Simulation summary

initially bare Al(111), then modified (added O: 10.9 per nm²), recoil ejection of Al from the surface, kick along the outward normal to the Al atom, which has 9 Al-Al and 3 Al-O bonds to the surface and lies 0.68 Å below the highest atom, 0.83 nm² cell at 0 K, one trajectory after a recoil of 9.519 eV / r2SCAN molecular dynamics / spin moment inside the atomic spheres of the aluminum at 55.05 fs 0.00 Bohr magnetons / spin moment inside the atomic spheres of the aluminum at 66.6 fs 0.00 Bohr magnetons / spin moment inside the atomic spheres of the aluminum at 83.52 fs 0.00 Bohr magnetons / spin moment inside the atomic spheres of the aluminum at 104.52 fs 0.10 Bohr magnetons
clean NiAl(110) surface after addition of 4.3 Cl/nm², recoil ejection of Al from the surface, kick along the outward normal to the Al atom, which has 6 Al-Ni, 4 Al-Al and 1 Al-Cl bonds to the surface and lies 1.92 Å below the highest atom, 0.92 nm² cell at 0 K, one trajectory after a recoil of 9.264 eV / r2SCAN molecular dynamics / spin moment inside the atomic spheres of the aluminum at 6.7 fs 0.00 Bohr magnetons / spin moment inside the atomic spheres of the aluminum at 13.94 fs 0.00 Bohr magnetons / spin moment inside the atomic spheres of the aluminum at 22.16 fs 0.00 Bohr magnetons / spin moment inside the atomic spheres of the aluminum at 30.9 fs 0.00 Bohr magnetons / spin moment inside the atomic spheres of the aluminum at 40.14 fs 0.00 Bohr magnetons / spin moment inside the atomic spheres of the aluminum at 51.67 fs 0.00 Bohr magnetons